DFT results

## SrPd2Si2(103) slab in No. 139, outermost layer Pd, subsurface Si
r2SCAN results
electron work function: 3.5 eV

## A15 Mo3Al(100) slab, outermost layer Mo, subsurface Mo2Al
r2SCAN results
electron work function: 4.1 eV

## AgRuO4(001) slab in No. 88, outermost layer 2 O, subsurface AgRu, pattern: 1 of 2 that end so
r2SCAN results
electron work function: 5.9 eV

## PrAlGe in I41md, (112) surface, ending in Al over Pr
r2SCAN results
electron work function: 3.9 eV

## Ti3Rh2Pt(110) slab in No. 65, outermost layer a half layer of Pt, subsurface Ti
r2SCAN results
electron work function: 4.1 eV

## ZnMn4O8(01-12) slab in No. 166, outermost layer 2 O, subsurface ZnMn2
r2SCAN results
electron work function: 4.6 eV

## Sr2Pd2Al(100) slab in No. 43, outermost layer a half layer of Al, subsurface Sr
r2SCAN results
electron work function: 2.9 eV

## rock-salt HfN in Fm-3m, (111) surface, ending in Hf over N
r2SCAN results
electron work function: 4.6 eV
observed: HfN (Fm-3m): work function = 3.7 eV